DFT results

| compound | case | method | remark | quadrupole coupling C_Q of ¹⁷O [MHz] | field-gradient asymmetry η |
|---|---|---|---|---|---|
| amorphous InGaZnO4 | O atom (bonded to 3 In; 2.88 Å from the defect) at an O vacancy holding one H (charge +1; as H on metal; the missing O was bonded to 3 In and 1 Ga; nearest metals Ga at 1.9 Å, In at 2.2 Å, In at 2.4 Å, In at 2.6 Å and Ga at 3.6 Å) | r²SCAN | such values missed their lab check; a learned potential made the glass | 4.18 | 0.56 |